Computed values

* C-type yttrium sesquioxide, Zr incorporated on the Y sublattice paired with Zr incorporated on the Y sublattice, charge 0, on the Y site with 6 O at 2.25 to 2.33 Å, atom: O with 2 Zr at 2.15 Å and 2 Y at 2.26 to 2.33 Å, 2.2 Å from the defect: PBEsol ΔSCF on r²SCAN geometries (remark: such values missed their lab check) O 1s core-level shift (CLS) referenced to the ideal bulk crystal 0.42 eV
* indium zinc oxide (amorphous, 1 In per 1 Zn), O atom (neighbours Zn at 2.11 Å (which has 4 O), In at 2.14 Å (6 O), In at 2.23 Å (5 O), In at 2.26 Å (5 O)), melt-quench model no. 7, without defects: LAK ΔSCF on r²SCAN geometries (remark: not checked against measurements; a learned potential made the glass) ΔE_B(O 1s) with respect to the pristine-film O average 0.26 eV
* HfSiO4 (space group I41/amd), La on Hf's site next to Ti on Hf's site, charge -1, atom: O with 1 Si at 1.62 Å, 1 Ti at 2.03 Å and 1 La at 2.34 Å, 2.0 Å from the defect: PBEsol ΔSCF on r²SCAN geometries (remark: such values missed their lab check) O 1s core-level shift (CLS) referenced to the ideal bulk crystal -0.69 eV
* gallium zinc oxide (amorphous, 1 Ga per 5 Zn), O atom (of those within 4 Å) whose 1s level changes most at an O vacancy (charge 0): LAK ΔSCF on r²SCAN geometries (remark: not checked against measurements; a learned potential made the glass; some sites include a lasting rearrangement of the glass) mean O 1s core-level binding-energy shift over 28 sites (relative to the O mean in the defect-free film) -0.17 eV, E_b(O 1s, lowest of 28 sites) − E_b(O 1s, defect-free film mean) -0.84 eV, ΔBE(O 1s) relative to the O mean in the defect-free film (max of 28 sites) 0.59 eV, 1σ spread of the O 1s core-level binding-energy shift over 28 sites 0.34 eV, chemical shift of the O 1s binding energy with respect to its average in the defect-free film, averaged over the 8 O atoms bound to 1 Ga and 2 Zn -0.28 eV, chemical shift of the O 1s binding energy with respect to its average in the defect-free film, averaged over the 6 O atoms bound to 1 Ga and 3 Zn 0.21 eV